Simulation summary

TiO2:Ta,N (rutile, 1 Ta_Ti + 1 N_O in 16 f.u.) (lowest-energy arrangement identified, zero stress, space group Cm (No. 8), axes of the ideal rutile cell with a ≤ b) was studied in PBEsol on r²SCAN+rVV10 geometries (remark: this method missed its lab check), where its optical permittivity along a equals 7.38, its optical permittivity along b equals 7.38 and its optical permittivity along c equals 8.77. SiH* → H* + Si* on F-precovered Ir(211) (14.6 F/nm²) (in-plane cell area 1.09 nm²) was studied in r²SCAN+rVV10//rev-vdW-DF2 (remark: the same calculation in rev-vdW-DF2 missed its lab check on clean surfaces' barriers; the layer has a lower arrangement that the search missed; the layer rearranges into a higher form than its reference, and a lower one may exist; a reactant or product has no intact minimum), where its energy of the transition state less that on the clean surface, both relative to the gas equals 3.27 eV. N on O's site in amorphous In-Ga oxide (In:Ga = 1:2) (at an O site originally bonded to Ga at 1.86 Å, Ga at 1.87 Å, Ga at 2.06 Å) was studied in DFT-r2SCAN (remark: a learned potential made the glass; not checked against measurements, and a related check on crystals missed; one site in one model), where its reaction energy of filling the O vacancy (negative if favourable) (from ½N2, charge 0 when empty and -1 when filled, Fermi level at the conduction band minimum) equals -0.14 eV and its reaction energy of filling the O vacancy (negative if favourable) (from ½N2, charge +2 when empty and -1 when filled, Fermi level at the conduction band minimum) equals 0.53 eV. Within DFT-r2SCAN, the H interstitial (H_i) in cubic Y2O3 (Ia-3) (lowest-energy configuration for each charge state) (remark: not checked against measurements) is found to have a relaxation volume (charge +1, Fermi level at the valence band top) of 2.6 Å³, a relaxation volume (charge +1, Fermi level at the conduction band bottom) of 7.0 Å³, a slope of the formation energy with tensile biaxial strain in the (001) plane (charge +1, Fermi level at the valence band top, minimum over orientations) of -44 meV/%, a slope of the formation energy with tensile biaxial strain in the (001) plane (charge +1, Fermi level at the valence band top, maximum over orientations) of 15 meV/%, a slope of the formation energy with tensile strain under uniaxial stress along [110] (charge +1, Fermi level at the valence band top, minimum over orientations) of -29 meV/% and a slope of the formation energy with tensile strain under uniaxial stress along [110] (charge +1, Fermi level at the valence band top, maximum over orientations) of 17 meV/%. The reaction Cl* + H* → HCl(g) (recombinative desorption) at neighbouring atoms of two dimers in one row (Ge-Cl and Ge-H) on otherwise clean Si(001)-2×1 (2.36 nm² cell) was studied in rev-vdW-DF2//r²SCAN+rVV10 (remark: r2SCAN+rVV10 missed its lab check on barriers; a state with two lone dangling bonds may have a lower, spin-polarized form), where its activation barrier equals 1.01 eV, its reverse barrier (from the adsorbed products) equals 0.01 eV and its overall barrier (largest rise from any state to a later one, desorption included) equals 1.36 eV. A native O interstitial (O_i) in rock salt MgO (charge -1, spin 1/2, about D3d symmetry, nucleus: O with 6 Mg at 2.00 to 2.25 Å, 2.47 Å from the atom with the most spin, mean of 6 alike) was studied in DD-PBE0 on HSE06 geometries (remark: this charge is never the stable one), where its isotropic ¹⁷O hyperfine coupling a equals -7.53 MHz, its axial ¹⁷O hyperfine coupling b (A∥ = a + 2b) equals -2.30 MHz, its quadrupole coupling eQVzz/h of ¹⁷O equals 1.79 MHz and its net spin on the atom (in its Voronoi cell) equals 0.012 electrons. An O vacancy (charge +1; the missing O was bonded to 1 In, 1 Ga and 2 Zn; nearest metals In at 1.7 Å, Ga at 2.0 Å, Zn at 2.3 Å, Zn at 2.6 Å and Ga at 3.5 Å) in InGaZnO4 (amorphous, quench rate = 3 K/ps) was studied in DFT-HSE06 (remark: not checked against measurements; a learned potential made the glass), where its energy relative to the mean of the two neighbouring charge states (positive if this form is never stable) equals 0.86 eV. Within transition-state theory on r²SCAN+rVV10, the reaction O-H* + SiMe2(NMe2)2 → O-SiMe2(NMe2)* + HNMe2 (SiMe2(NMe2)2 = bis(dimethylamino)dimethylsilane) on hydroxylated monoclinic ZrO2 (-111) surface with a bridging OH density of 4.5 nm⁻² (at a gas pressure of 10 Pa, in a 1.33 nm² simulation cell) (remark: this method missed its lab check on sticking probabilities; includes a rearrangement of the surface) is found to have a log10 of the net rate per site in s⁻¹, ignoring competing reactions (150 °C) of 1.1, a log10 of the net rate per site in s⁻¹, ignoring competing reactions (250 °C) of 0.7, a log10 of the net rate per site in s⁻¹, ignoring competing reactions (350 °C) of 0.1 and a log10 of the net rate per site in s⁻¹, ignoring competing reactions (450 °C) of -0.4. Within RPBE//rev-vdW-DF2, Mo/t-MoSi2(112) adlayer system with atomic Mo on the Si termination (in-plane cell area 1.24 nm²) (remark: not checked against measurements; at best metastable in rev-vdW-DF2; lies above a mixture of thinner and denser layers in rev-vdW-DF2; may be far too high, as forms that rebuild the surface were set aside) is found to have a mean formation energy per adsorbate (11.3 per nm², against Mo(s)) of 0.56 eV. normal Zn-O bond near the interface of a-Al2O3 on a-InGa3Zn2O8 (0.5 Å into the amorphous InGa3Zn2O8 from interface 2, total charge 0, reaction: among the atoms of Zn-O + H2O, a step that breaks O-Al, Al-O and O-H and forms In-O, O-Al and O-H) was studied in r²SCAN+rVV10 + transition-state theory with a kT/h prefactor (remark: one path at one site in one model; a more direct path may be much lower; not checked against measurements), where its log10 of the zero-point-corrected forward rate per second (at 125 °C) equals 7.3, its log10 of the zero-point-corrected forward rate per second (at 400 °C) equals 9.8, its log10 of the zero-point-corrected reverse rate per second (at 125 °C) equals 10.2 and its log10 of the zero-point-corrected reverse rate per second (at 400 °C) equals 11.5. Within DFT-HSE06, N on O's site in beta-Ga2O3 (C2/m) (on the O site with 3 Ga neighbours at a mean 1.91 Å, net spin 1 μB at charge +2 and 0 μB at charge +1, in a metastable form at charge +1) (remark: such energies were too low in their lab check) is found to have a vertical emission energy if radiative (electron capture at charge +2) of 0.47 eV and a vertical photoionization energy (electron release from charge +1) of 3.95 eV. Within r²SCAN-D4//ωB97X-D3(BJ), the reactant complex of the gas-phase reaction Ru(cyclo[CHCHCHCHN])(EtCp) + Si(NH2)4 → Ru(EtCp)(NH2) + Si(NH2)3(cyclo[NCHCHCHCH]) (singlet; second reactant: a molecular model of an amino group; surface modeled: silicon nitride) (remark: not checked against measurements) is found to have an enthalpy at 298 K relative to the separated reactants of -26.1 kJ/mol.